Simulation summary

At the r2SCAN on HSE06 geometries level, a N-on-O substitution neighboring a vacant In site in InGaZnO4 in P2/m (Ga and Zn ordered in rows, charge 0, spin 1, on the In site with 6 O at a mean 2.19 Å and the O site with 1 Ga and 3 In at a mean 2.15 Å, about C1 symmetry, nucleus: Zn with 4 O at 1.94 to 2.19 Å and 1 N at 2.13 Å, 2.13 Å from the atom with the most spin) (remark: the isotropic part lacks core polarization) shows an a_iso(⁶⁷Zn) of 25.6 MHz and an axial component (A∥ − A_iso)/2 of the ⁶⁷Zn hyperfine tensor of 3.26 MHz.
At the PBEsol on HSE06 geometries level, Cu on Zn's site next to a vacancy of O in wurtzite ZnO in P63mc (charge +2, spin 1/2, about Cs symmetry, nucleus: Zn with 4 O at 1.96 to 2.02 Å, 3.09 Å from the atom with the most spin, mean of 2 alike) (remark: the isotropic part lacks core polarization) shows an a_iso(⁶⁷Zn) of -2.42 MHz and an axial component (A∥ − A_iso)/2 of the ⁶⁷Zn hyperfine tensor of -0.59 MHz.